DFT results

Calculations on the (001) surface of WPd4 (space group I4/m) (9.6 Å film) with r²SCAN+SOC (remark: doubtful: it includes the strain energy of another functional's geometry) yield a surface formation energy of 2.28 J/m2. With HSE06, we obtain for the (110) face of Se8Sn2Zr3 (space group C2/m, no. 12) (13.3 Å film) a surface formation energy of 0.34 J/m2. With HSE06, we obtain for the (110) surface of B2CS (space group I-42d) (10.2 Å film) a surface formation energy of 1.77 J/m2. With mBEEF, we obtain for the (110) face of Ni2PtRu (space group P4/mmm, no. 123) (11.2 Å film) (remark: doubtful: it includes the strain energy of another functional's geometry) a surface formation energy of 2.48 J/m2. With optB88-vdW, we obtain for the (100) face of Ge2Nb3 (space group P4/mbm, no. 127) (13.6 Å film) (remark: doubtful: it includes the strain energy of another functional's geometry) a surface formation energy of 2.07 J/m2. Calculations on the (010) face of Al4Cu5Ni (space group Cm, no. 8) (8.1 Å film) with PET-OMat-S (machine-learned potential) yield a surface formation energy of 1.39 J/m2. Calculations on the (11-20) surface of Ga3BN3P (space group P3m1) (7.9 Å film) with HSE06 yield a surface formation energy of 1.47 J/m2. Calculations on the (100) face of ordered CdSn0.5Si0.5As2 (space group I-4, no. 82) (14.9 Å film) with r2SCAN yield a surface formation energy of 0.73 J/m2. Calculations on the (101) face of CuFe4Rh5 (space group P4/mmm, no. 123) (11.7 Å film) with PBEsol yield a surface formation energy of 2.59 J/m2. Calculations on the (100) face of IrY3 (space group Pnma, no. 62) (7.2 Å film) with PBEsol yield a surface formation energy of 1.33 J/m2. Calculations on the (010) surface of CoNiAs (space group Pnma) (5.2 Å film) with r²SCAN+rVV10 yield a surface formation energy of 1.97 J/m2. Calculations on the (110) face of As2BaCaZn (space group Cmc21, no. 36) (12.5 Å film) with vdW-DF-C09 (remark: doubtful: it includes the strain energy of another functional's geometry) yield a surface formation energy of 1.16 J/m2.